Crystal  System  Theory  Remark  Direct multiphonon capture cross-section at 300 K (hole capture at charge 0) [cm²]
4H-silicon carbide  scandium–carbon defect pair (Sc(Si)–C(i)), at the k site of Si, total magnetic moment 0 μ_B for q = +1 and 1 μ_B for q = 0  HISS + one-dimensional multiphonon theory with HSE06 coupling  a lower electronic state was found; such values missed their lab check badly, and real capture can be far faster  2.3e-18